First-principles data

NdTaO4 [C2/c] / r2SCAN / C$_{44}$: 70.7 GPa / C$_{55}$: 73.0 GPa / C$_{66}$: 57.7 GPa / C$_{15}$: 24.7 GPa / C$_{25}$: 2.0 GPa / C$_{35}$: -21.6 GPa
ScNi$_{2}$Si$_{2}$ [P4/nmm] / r2SCAN (remark: metallic, and in good metals electrons carry most of the heat) / B/G ratio: 2.50 / compressional wave velocity: 6.80 km/s / v$_{t}$: 3.47 km/s / average elastic wave velocity v$_{m}$: 3.89 km/s / T$_{D}$: 485 K / amorphous limit of the lattice thermal conductivity: 1.3 W m⁻¹ K⁻¹